Pd2Ga (Pnma) by r²SCAN → CIELAB lightness L* 82, colour parameter a* 1, b* (CIELAB color) 7, CIELAB chroma C* 7
As3 Ge1 La2 Ni4 (P-4m2) by r²SCAN → La 5d PDOS at EF (states/eV/La atom) 0.42, La 4f PDOS at EF (states/eV/La atom) 0.096, Ni 3d PDOS at EF (states/eV/Ni atom) 0.65, Ge 4s PDOS at EF (states/eV/Ge atom) 0.083, Ge 4p PDOS at EF (states/eV/Ge atom) 0.28, As 4s PDOS at EF (states/eV/As atom) 0.036
Sb6 Sc5 Zr5 (Amm2) by r²SCAN → theoretical SOC-corrected band gap 0.00 eV
I8 Pu1 Rb6 (R-3) by r²SCAN+U → first-neighbor distance r(Pu–I) 3.27 Å, first-neighbor distance r(Rb–I) 3.69 Å
MgH2F6 (C2/c) by HSE06 → theoretical smallest direct gap 6.87 eV, theoretical SOC-corrected band gap 6.80 eV
Fe2 O24 P6 Te1 Ti3 (P1) by r²SCAN+U → Js 0.15 T
Fe3 Sn1 (I4/mmm) by r²SCAN → Fe 3d PDOS at EF (states/eV/Fe atom) 0.61, Sn 5s PDOS at EF (states/eV/Sn atom) 0.040, Sn 5p PDOS at EF (states/eV/Sn atom) 0.24
C₂₄H₃₂CuN₄O₆ (P-1) by r²SCAN+rVV10 → average volume of nitrogen atoms by Bader partitioning 13.6 Å³, average volume of hydrogen atoms by Bader partitioning 5.8 Å³, average volume of copper atoms by Bader partitioning 11.7 Å³, average volume of carbon atoms by Bader partitioning 9.1 Å³, average volume of oxygen atoms by Bader partitioning 17.5 Å³